formula  symmetry  system  expt.  method  remark  result
trigonal Ga4Al2NSb5  P3m1  -  -  HSE06  -  calculated band gap 0.00 eV
orthorhombic CsRb2MgBr5  Immm  -1.5% (100) biaxial strain  -  LDA  -  volume 33.7 Å³/atom
hexagonal SrIn5  P6/mmm  +2.25% shear, axes [11-20] and [0001]  -  PET-MAD-S 1.6 (machine-learned potential)  -  lowest optical phonon at the zone centre (negative if imaginary) 45.98 cm⁻¹
orthorhombic Cs2Mg4Se3S  Amm2  -  -  PBEsol  -  density of states within about 0.2 eV of the Fermi level 0.485 states/eV per atom
cubic Si  Ia-3  +2.4% strain along [111], no Poisson relaxation  -  PBEsol  -  energy relative to the unstrained cell 5.626 meV/atom; uniaxial stress, positive in tension 4.106 GPa
tetragonal rutile VO2  -  -0.75% (110) biaxial strain  unstrained VO2 (low-temperature phase, P21/c): highest zone-centre phonon 710 cm⁻¹ (infrared-active, E perpendicular to a_m, infrared spectroscopy)  SevenNet-0 (machine-learned potential)  without LO-TO splitting  highest zone-center phonon frequency 596 cm-1
tetragonal SrCaSn2N4  P4mm  -  -  HSE06  -  lowest optical phonon at the zone centre (negative if imaginary) 48.96 cm⁻¹
rhombohedral Sn4SSe3  R-3m  -  -  PBEsol  without LO-TO splitting  highest zone-center phonon frequency 200 cm-1
rhombohedral CoTaO3  R-3  -  -  r2SCAN  -  largest spin moment on one atom 2.027 μB
orthorhombic Ta2PtPd  Cmmm  +1% (001) biaxial strain  -  optB88-vdW  doubtful  energy relative to the unstrained cell 4.361 meV/atom
tetragonal Ta2Si  I4/mcm  -2.4% (110) biaxial strain  -  HSE06  without LO-TO splitting  highest zone-center phonon frequency 486 cm-1
InGa2AlN2As2  Pm  -  -  r2SCAN  without LO-TO splitting  highest zone-center phonon frequency 524 cm-1
trigonal K3Ga3S3Te2Se  P31m  -  -  rVV10  -  lowest optical phonon at the zone centre (negative if imaginary) -98.48 cm⁻¹
orthorhombic NiP  Cmcm  in the MoP lattice  -  AM05  -  density of states within about 0.2 eV of the Fermi level 0.550 states/eV per atom; mean Fermi velocity 4.802 10⁵ m/s
rhombohedral Cd4Zn3S5Te2  R3m  -  -  PBEsol+D3(BJ)  doubtful: it includes the strain energy of another functional's geometry  formation energy -0.51 eV/atom
trigonal TiNbSnC  P-3m1  -  -  PET-OMat-S (machine-learned potential)  without LO-TO splitting  highest zone-center phonon frequency 616 cm-1
LiK2BiI6  R3  -  -  PBEsol+D3(BJ)  -  volume 37.4 Å³/atom
tetragonal LaPd5Sn2  I4/mmm  -  -  LAK  -  density of states within about 0.4 eV of the Fermi level 0.293 states/eV per atom
cubic HfNbV4  F-43m  -  -  TM  -  volume 15.5 Å³/atom
cubic LiTiIrSi  F-43m  -  -  PBEsol  doubtful  mean electronic relative permittivity 18.33; long-wavelength refractive index (mean over directions) 4.281
BaSr2NiO4  C2/c  at 7.5 GPa  -  PBEsol  -  net magnetic moment 0.25 μB/atom
tetragonal Al2InGa  P4/mmm  -  -  SG4  -  lowest optical phonon at the zone centre (negative if imaginary) 48.56 cm⁻¹
monoclinic CsSnFBr2  P21/m  -  -  LDA  -  volume 28.4 Å³/atom
orthorhombic SnSi4C  Imm2  under an applied pressure of 4 GPa  -  HSE06  -  density of states within about 0.2 eV of the Fermi level 0.058 states/eV per atom
rhombohedral FeAuF6  R-3  +0.8% (10-10) biaxial strain  -  PBEsol  -  net magnetic moment 0.38 μB/atom
tetragonal BaZnGe  P4/nmm  -  -  LDA  -  density of states within about 0.4 eV of the Fermi level 0.207 states/eV per atom
AlB2-type CrB2  P6/mmm  +2.25% (11-20) biaxial strain  -  r2SCAN+SOC  -  net magnetic moment 0.70 μB/atom
defect chalcopyrite CdAl2S4  I-4  -  -  PBEsol  -  formation energy -0.98 eV/atom
monoclinic CdZnSSe  Cm  -  -  PBEsol  -  volume 23.4 Å³/atom
tetragonal SnSi7  P-4m2  -1% (001) biaxial strain  -  r2SCAN  -  volume 21.4 Å³/atom
tetragonal WGe2  I4/mmm  +1.5% strain along [100], no Poisson relaxation  -  PET-OMAD-S (machine-learned potential)  -  lowest optical phonon at the zone centre (negative if imaginary) 159.4 cm⁻¹
MgCd3S4  P3m1  +3% uniaxial strain along [0001], other dimensions held  -  SCAN+rVV10  -  calculated smallest direct gap 1.741 eV